Simulation summary

* uncovered (111) face of copper, surface Cu atom (bonded to 9 Cu, and to I of the adsorbate; 0.2 Å below the adsorbate-free surface's top heavy atom) beside intact adsorbed IF5, θ = 1.14 nm⁻²: r²SCAN+rVV10 (remark: partly dissociated, with a bond stretched by over 18%) lower end of the Cu–Cu bond-length range 2.35 angstrom, max. Cu-Cu bond distance 2.64 angstrom, distance from surface Cu to the bonded I atom of the adsorbate 2.46 angstrom